compound & space group & theory & computed largest eigenvalue gap in the neighborhood of the Fermi level [eV] & computed electronic gap between occupied and empty levels [eV] \\
\hline
manganese(II) sulfide & Cmc2₁, No. 36 & DFT (r2SCAN) & 2.125 & 2.125 \\